PET-MAD (a learned potential) predicts that Mo Σ5(310) GB + 2 C_i (sites 1, 2) in a ×2 cell has an E_seg per defect of -1.77 eV, a γGB of -0.16 J m-2 and an excess volume of 0.564 Å.
HSE06 (our DFT code, on a learned potential's structure, coarse mesh) predicts that the S-doped Cu Σ19(331) grain boundary (large-volume substitutional site, 2× cell) has an E_seg per defect of -0.69 eV and a γGB of 0.45 J m-2.
PET-MAD (a learned potential) gives a Σ5(210) grain boundary in molybdenum with sulfur replacing the host atom at the small-volume site an E_seg per defect of -1.91 eV, a γGB of 0.57 J m-2 and an excess volume of 0.852 Å.
r2SCAN (VASP, on a learned potential's structure, coarse mesh) gives a Σ5(210) grain boundary in iridium with phosphorus segregated to interstitial site 1 an E_seg per defect of -2.49 eV.
HSE06 (VASP, on a learned potential's structure, coarse mesh) gives a Σ5(310) grain boundary in Cu with O in hole 1 and O in hole 2 and O in hole 3 an E_seg per defect of -1.13 eV.
PET-MAD (a learned potential) predicts that the C-decorated (10-12) grain boundary of Ru (interstitial site no. 1) has an E_seg per defect of -0.12 eV, a γGB of 0.63 J m-2 and an excess volume of 0.391 Å.
PET-MAD (a learned potential) gives a (10-15) Ru GB with S solute occupying the substitutional site with more free volume an E_seg per defect of -0.45 eV, a γGB of 1.44 J m-2 and an excess volume of 0.672 Å.
r2SCAN (our DFT code, on a learned potential's structure, mesh ang: 32) gives a Σ5(310) grain boundary in copper with carbon segregated to interstitial site 1 an E_seg per defect of -0.61 eV.
r2SCAN (our DFT code, on a learned potential's structure, mesh ang: 45) predicts that a Σ5 twist (100) grain boundary in Cu with its roomy atom taken out has an E_seg per defect of -0.76 eV and a γGB of 1.027 J m-2.